Computed values

Compound	System	Theory	Remark	0/-1 trap level above the valence band edge of 4H-SiC [eV]	-1/-2 trap level above the valence band edge of 4H-SiC [eV]
interstitial oxygen near the interfaces of SiO2 on the polar basal faces of 4H-SiC	2.2 Å into the 4H-SiC from interface 2, the C face, (000-1), of 4H-SiC against SiO2, bonded to 3 Si at charge +2, bonded to 1 C + 2 Si at charge -2	TASK	one site in one model; a metastable level in HSE06; involves a charge that breaks a bond of the interface's own; the same calculation in HSE06 missed its lab check	2.47	2.65